BaSrBiSbO6 (#146) by r2SCAN+rVV10 -> E_form -2.29 eV atom⁻¹